tetragonal zirconia (ZrO2) (space group P4_2/nmc), Ni_i center by DD-RSH-CAM (remark: a further charge may be stable; a lower state may be missing; this method missed its lab check) → highest thermodynamically stable charge state 4 e, lower end of the stable charge-state range 0.00 e
β-silicon carbide, Cu_Si center by r2SCAN with HSE06 band edges (remark: a further charge may be stable; this method missed its lab check) → highest thermodynamically stable charge state 0.00 e
3R-molybdenum disulfide, Al_i center by HSE06 hybrid DFT (remark: a charge may not be stable; a lower state may be missing; this method missed its lab check) → highest thermodynamically stable charge state 3 e
zinc-blende aluminum antimonide, Si_i center by r2SCAN+rVV10 with HSE06 band edges (remark: a lower state may be missing; a further charge may be stable) → highest thermodynamically stable charge state 2 e
zinc-blende cadmium sulfide, Cl_i center by DD-RSH-CAM (remark: a lower state may be missing; this method missed its lab check) → highest thermodynamically stable charge state 1 e, lower end of the stable charge-state range -1 e
tetragonal barium titanate, Ta_Ti center by HSE06 hybrid DFT (remark: the perfect host is probably unstable at 0 K; a further charge may be stable; this method missed its lab check) → highest thermodynamically stable charge state 1 e, lower end of the stable charge-state range 0.00 e
diamond cubic silicon, Cd_Si center by DD-RSH-CAM → highest thermodynamically stable charge state 1 e
zinc-blende GeSi, Mn_i center by HSE06 hybrid DFT (remark: a lower state may be missing; this method missed its lab check) → highest thermodynamically stable charge state 2 e, lower end of the stable charge-state range 0.00 e
cristobalite-like germanium diselenide (space group I-42d), C_i center by r2SCAN+rVV10 with HSE06 band edges (remark: a lower state may be missing; a charge may not be stable) → highest thermodynamically stable charge state 2 e, lower end of the stable charge-state range -2 e
wurtzite gallium nitride, Br_N center by DD-RSH-CAM (remark: a further charge may be stable) → highest thermodynamically stable charge state 2 e, lower end of the stable charge-state range 0.00 e
rutile tin dioxide, Au_i center by DD-RSH-CAM (remark: a lower state may be missing; a further charge may be stable; the carriers may be the host's own; a charge may not be stable; this method missed its lab check) → highest thermodynamically stable charge state 4 e
ZnTe (space group F-43m), Ti on Zn's site by DD-RSH-CAM (remark: this method missed its lab check) → highest thermodynamically stable charge state 1 e, lower end of the stable charge-state range 0.00 e
wurtzite aluminum nitride (space group P6_3mc), Fe_Al center by r2SCAN with HSE06 band edges (remark: this method missed its lab check) → highest thermodynamically stable charge state 2 e, lower end of the stable charge-state range -1 e
B-Ta2O5 (space group C2/c), Y on Ta's site by HSE06 hybrid DFT (remark: a further charge may be stable) → highest thermodynamically stable charge state 0.00 e, lower end of the stable charge-state range -2 e
tetragonal lead titanate, C_O center, at the 2c position, 2 × Ti at ⟨d⟩ = 1.97 Å by DD-RSH-CAM (remark: a further charge may be stable) → highest thermodynamically stable charge state 4 e, lower end of the stable charge-state range -2 e
Pb2ZrTiO6 (space group R3m), C on O's site, on the 9b site with 1 Zr + 1 Ti + 1 Pb neighbours at a mean 2.19 Å by DD-RSH-CAM → highest thermodynamically stable charge state 6 e, lower end of the stable charge-state range -2 e
cubic strontium titanate (space group Pm-3m), Si_i center by HSE06 hybrid DFT (remark: a further charge may be stable; a lower state may be missing; this method missed its lab check) → highest thermodynamically stable charge state 4 e, lower end of the stable charge-state range 0.00 e
tetragonal GeSi3 (space group P-4m2), Pd_Si center, ordered alloy, Wyckoff position 1c coordinated by 4 Si atoms at 2.36 Å on average by HSE06 hybrid DFT (remark: this method missed its lab check) → highest thermodynamically stable charge state 1 e, lower end of the stable charge-state range -1 e
alpha-alumina, P_i center by DD-RSH-CAM (remark: a lower state may be missing; this method missed its lab check) → highest thermodynamically stable charge state 5 e, lower end of the stable charge-state range -3 e
isolated tin adatom on an unsupported 2H-WS2 monolayer by HSE06 hybrid DFT → q_max (stable charge states) 1 e, lowest accessible stable charge state q 0.00 e
ferroelectric orthorhombic hafnium oxide, Ti_Hf center by r2SCAN with HSE06 band edges (remark: the carriers may be the host's own; a charge may not be stable; this method missed its lab check) → highest thermodynamically stable charge state 2 e
α-tin monoxide, K_i center by r2SCAN+rVV10 with HSE06 band edges (remark: a lower state may be missing; this method missed its lab check) → highest thermodynamically stable charge state 1 e, lower end of the stable charge-state range 0.00 e
monoclinic arsenic triselenide (space group P2_1/c), Hf_As center, 4e Wyckoff site, 3 Se neighbours, mean distance 2.42 Å by HSE06 hybrid DFT (remark: this method missed its lab check) → highest thermodynamically stable charge state 1 e
hexagonal La2O3 (space group P-3m1), Zn on La's site by DD-RSH-CAM (remark: a further charge may be stable; this method missed its lab check) → highest thermodynamically stable charge state 1 e, lower end of the stable charge-state range -3 e
germanium-I, Co_Ge center by HSE06 hybrid DFT (remark: a further charge may be stable; this method missed its lab check) → highest thermodynamically stable charge state 0.00 e
zinc-blende boron phosphide (space group F-43m), Ru_i center by DD-RSH-CAM (remark: a lower state may be missing; a charge may not be stable; this method missed its lab check) → highest thermodynamically stable charge state 2 e
rhombohedral antimony telluride (space group R-3m), Zn_Sb center by DD-RSH-CAM (remark: this method missed its lab check) → highest thermodynamically stable charge state 0.00 e, lower end of the stable charge-state range -1 e
cubic Sc2O3 (space group Ia-3), interstitial B by HSE06 hybrid DFT (remark: a lower state may be missing; this method missed its lab check) → highest thermodynamically stable charge state 3 e, lower end of the stable charge-state range -1 e
2H-molybdenum diselenide, H_i center by DD-RSH-CAM (remark: not checked against measurements) → highest thermodynamically stable charge state 1 e
triclinic HZO (HfZrO4) (space group P-1), Sb_Hf center, ordered alloy by DD-RSH-CAM (remark: this method missed its lab check) → highest thermodynamically stable charge state 1 e, lower end of the stable charge-state range -1 e
rhombohedral lithium niobate (space group R3c), Cr_Nb center by HSE06 hybrid DFT (remark: a further charge may be stable; this method missed its lab check) → highest thermodynamically stable charge state 1 e, lower end of the stable charge-state range -2 e
orthorhombic antimony selenide (space group Pnma), Na_Sb center, at the 4c position, 6 × Se at ⟨d⟩ = 2.95 Å by DD-RSH-CAM (remark: a further charge may be stable) → highest thermodynamically stable charge state 0.00 e, lower end of the stable charge-state range -2 e